NdScGe [I4/mmm] / Meep, on r²SCAN / extinction ratio of the wire-grid polariser at a wavelength of 365 nm: 22.5 dB / 365 nm transmittance as a wire-grid polarizer: 65 %
SrCa3O4 [R-3m] / r²SCAN / calculated minimum direct band gap: 4.28 eV
TaMo [Pm3̄m] / the Boltzmann equation for a metal (on r²SCAN's electron-phonon coupling, with PBEsol's spin-orbit correction) / electron MFP at 300 K (r²SCAN, incl. SOC correction if any): 16.6 nm / r2SCAN electron-phonon resistivity at 300 K, SOC-corrected where applicable: 4.53 μΩ·cm / r2SCAN square-wire resistivity ρ (w = 8 nm, T = 300 K, any SOC correction included): 14.2 μΩ·cm / Drude relaxation time at 300 K: 17.4 fs / resistivity anisotropy ρ_max/ρ_min (r2SCAN, with any spin-orbit correction): 1.00 / phonon-limited resistivity at 300 K along the most conductive direction (r2SCAN, with any spin-orbit correction): 4.53 μΩ·cm
orpiment (arsenic trisulfide) / AMSET (on r²SCAN's bands) / photodiode electron mobility μ_n: 15.5 cm² V⁻¹ s⁻¹ / μ_p in the photodiode: 22.0 cm² V⁻¹ s⁻¹
Ta4W3Ru [Pmmm] / r²SCAN / elastic shear modulus: 115 GPa / Young's modulus: 301 GPa
CuHg₂Se₃ [Cc] / r²SCAN / mean atomic volume: 25.9 Å^3/atom
ScGaO₃ [P6₃cm], gap: HSE06 / the Bethe-Salpeter equation (on r²SCAN's bands, from HSE06's gap) / first bright exciton energy (based on the HSE06 gap): 4.91 eV
cesium hydrosulfide [I4/m] / r²SCAN / calculated electronic band gap: 3.90 eV